r²SCAN run on double perovskite Ba2CaOsO6 finished: electrons per atom (filled shells, Ba 5p) = 5.9, band centre from the Fermi level (filled shells, Ba 5p) = -12.27 eV, electrons per atom (filled shells, Os 5d) = 5.0, band centre from the Fermi level (filled shells, Os 5d) = -5.43 eV, electrons per atom (filled shells, O 2p) = 5.1, band centre from the Fermi level (filled shells, O 2p) = -3.43 eV
r2SCAN+rVV10 run on BaCaBi (space group #129) finished: electrons per atom (filled shells, Ba 5p) = 6.0, band centre from the Fermi level (filled shells, Ba 5p) = -14.55 eV, electrons per atom (filled shells, Bi 6s) = 1.8, band centre from the Fermi level (filled shells, Bi 6s) = -10.82 eV, electrons per atom (filled shells, Bi 6p) = 4.8, band centre from the Fermi level (filled shells, Bi 6p) = -2.35 eV
r²SCAN run on LaCu4In8 (space group #139) finished: electrons per atom (filled shells, La 5d) = 2.4, band centre from the Fermi level (filled shells, La 5d) = -2.54 eV, electrons per atom (filled shells, La 4f) = 0.2, band centre from the Fermi level (filled shells, La 4f) = -1.20 eV, electrons per atom (filled shells, Cu 3d) = 9.8, band centre from the Fermi level (filled shells, Cu 3d) = -3.40 eV
r2SCAN+U run on Ba3CoSb2O9 (space group #194) finished: electrons per atom (filled shells, Ba 5p) = 5.9, band centre from the valence band top (filled shells, Ba 5p) = -11.20 eV, electrons per atom (filled shells, Co 3d) = 7.1, band centre from the valence band top (filled shells, Co 3d) = -2.45 eV, electrons per atom (filled shells, Sb 5s) = 0.7, band centre from the valence band top (filled shells, Sb 5s) = -8.25 eV